formula; symmetry; system; method; remark; result
Al; Fm-3m; under a constant hydrostatic tension of 2 GPa, in tension along [100], other stresses relaxed, stress and strain counted from the hydrostatic state; DFT-r2SCAN; -; "lateral strain normal to both the tensile axis and [010] at 1% elongation -0.3 %; lateral strain normal to both the tensile axis and [010] at 2.5% elongation -0.7 %; lateral strain normal to both the tensile axis and [010] at 5% elongation -1.4 %; lateral strain normal to both the tensile axis and [010] at 7.5% elongation -1.9 %; lateral strain normal to both the tensile axis and [010] at 10% elongation -2.3 %; lateral strain normal to both the tensile axis and [010] at 12.5% elongation -2.7 %"
WSi2; I4/mmm; C11b structure, in tension along [100], other stresses relaxed; DFT-r2SCAN; past the first instability in r2SCAN; "lateral strain normal to both the tensile axis and [010] at 15% elongation -1.5 %; lateral strain normal to both the tensile axis and [010] at 15.7% elongation -1.6 %; lateral strain normal to both the tensile axis and [010] at 16.2% elongation -1.6 %; lateral strain normal to both the tensile axis and [010] at 16.9% elongation -1.6 %; lateral strain normal to both the tensile axis and [010] at 17.5% elongation -1.6 %"
TaN; P-6m2; WC structure, uniaxial tensile stress along [2-1-10] superimposed on a constant 8 GPa hydrostatic pressure, stress and strain measured from the pressurized state; DFT-r2SCAN; -; "[0001] lateral strain at a longitudinal tensile strain of 15% -1.7 %; [0001] lateral strain at a longitudinal tensile strain of 17.5% -2.0 %; [0001] lateral strain at a longitudinal tensile strain of 20% -2.2 %; [0001] lateral strain at a longitudinal tensile strain of 22.5% -2.5 %; [0001] lateral strain at a longitudinal tensile strain of 25% -2.8 %; [0001] lateral strain at a longitudinal tensile strain of 26.2% -3.0 %"
Ru; P63/mmc; in compression along [10-10], other stresses relaxed; DFT-r2SCAN; past the first instability in r2SCAN; "transverse strain ε⊥ orthogonal to [-12-10] and the load under an applied compressive strain of 11% 1.6 %; transverse strain ε⊥ orthogonal to [-12-10] and the load under an applied compressive strain of 12% 1.4 %; transverse strain ε⊥ orthogonal to [-12-10] and the load under an applied compressive strain of 12.2% 1.3 %; transverse strain ε⊥ orthogonal to [-12-10] and the load under an applied compressive strain of 12.5% 1.1 %; transverse strain ε⊥ orthogonal to [-12-10] and the load under an applied compressive strain of 12.8% 1.0 %"
HfO2; P21/c; baddeleyite structure, axes a < b < c, β = 100°, in compression along [100], other stresses relaxed; DFT-r2SCAN; -; "transverse strain ε⊥ orthogonal to [010] and the load under an applied compressive strain of 12% 1.9 %; transverse strain ε⊥ orthogonal to [010] and the load under an applied compressive strain of 14% 2.7 %"
BAs; F-43m; under uniaxial tension along [111], all other stress components relaxed; DFT-r2SCAN; -; "lateral strain normal to both the tensile axis and [1-10] at 1% elongation -0.1 %; lateral strain normal to both the tensile axis and [1-10] at 2.5% elongation -0.2 %; lateral strain normal to both the tensile axis and [1-10] at 5% elongation -0.4 %; lateral strain normal to both the tensile axis and [1-10] at 7.5% elongation -0.5 %; lateral strain normal to both the tensile axis and [1-10] at 10% elongation -0.6 %; lateral strain normal to both the tensile axis and [1-10] at 12.5% elongation -0.6 %"
AlN; P63mc; ordered alloy with Mg on 1 of 8 Al sites, wurtzite structure, neutral Al7MgN8 cell of symmetry P3m1, in tension along [0001], other stresses relaxed; DFT-r2SCAN; -; "[2-1-10] lateral strain at a longitudinal tensile strain of 1% -0.2 %; [2-1-10] lateral strain at a longitudinal tensile strain of 2.5% -0.5 %; [2-1-10] lateral strain at a longitudinal tensile strain of 5% -1.0 %; [2-1-10] lateral strain at a longitudinal tensile strain of 7.5% -1.3 %; [2-1-10] lateral strain at a longitudinal tensile strain of 10% -1.5 %; [2-1-10] lateral strain at a longitudinal tensile strain of 12.5% -1.7 %"
Si; Fd-3m; ordered alloy with As on 1 of 8 Si sites, neutral Si7As cell of symmetry P-43m, in tension along [111], other stresses relaxed; DFT-r2SCAN; -; "lateral strain normal to both the tensile axis and [1-10] at 15% elongation -2.4 %; lateral strain normal to both the tensile axis and [1-10] at 17.5% elongation -2.6 %; lateral strain normal to both the tensile axis and [1-10] at 20% elongation -2.7 %; lateral strain normal to both the tensile axis and [1-10] at 22.5% elongation -2.7 %; lateral strain normal to both the tensile axis and [1-10] at 25% elongation -2.7 %"
RuAl; Pm-3m; under [100] uniaxial compressive stress; DFT-r2SCAN; -; "ε_trans along [010] at ε_axial = −0.8% 0.3 %; ε_trans along [010] at ε_axial = −2% 0.6 %; ε_trans along [010] at ε_axial = −4% 1.3 %; ε_trans along [010] at ε_axial = −6% 2.0 %; ε_trans along [010] at ε_axial = −8% 2.7 %; ε_trans along [010] at ε_axial = −10% 3.4 %"
GaAs; F-43m; under uniaxial tension along [100], all other stress components relaxed; DFT-r2SCAN; -; "[010] lateral strain at a longitudinal tensile strain of 30% -5.0 %; [010] lateral strain at a longitudinal tensile strain of 32.5% -5.5 %; [010] lateral strain at a longitudinal tensile strain of 35% -6.2 %"
Fe; Im-3m; under uniaxial tension along [111], all other stress components relaxed; DFT-PBEsol; -; "lateral strain normal to both the tensile axis and [1-10] at 1% elongation -0.3 %; lateral strain normal to both the tensile axis and [1-10] at 2.5% elongation -0.6 %; lateral strain normal to both the tensile axis and [1-10] at 5% elongation -1.2 %; lateral strain normal to both the tensile axis and [1-10] at 7.5% elongation -1.8 %; lateral strain normal to both the tensile axis and [1-10] at 10% elongation -2.3 %; lateral strain normal to both the tensile axis and [1-10] at 12.5% elongation -2.8 %"
GaN; P6_3mc; wurtzite, uniaxial compression along [2-1-10], all other stress components relaxed; DFT-r2SCAN; -; "transverse strain ε⊥ orthogonal to [0001] and the load under an applied compressive strain of 12% 3.7 %; transverse strain ε⊥ orthogonal to [0001] and the load under an applied compressive strain of 14% 4.1 %"